| Crystal | System | Theory | Remark | Magnitude of the negative IR difference peak per cell, as the intensity of one line of equal height [km/mol] |
|---|---|---|---|---|
| α-cristobalite SiO2(101) surface with 4.9 single silanol groups per nm² | loss peak (mostly the O-H stretch of OH bonded to Si) in the infrared difference spectrum (after less before, reacting groups only, field normal to the surface, 20 cm-1 line width) of the step O-H* + SiMe2(NMe2)2 → O-SiMe2(NMe2)* + HNMe2, 1.6 nm² cell | r²SCAN+rVV10 | not checked against measurements; the product may have lower forms | 8.3 |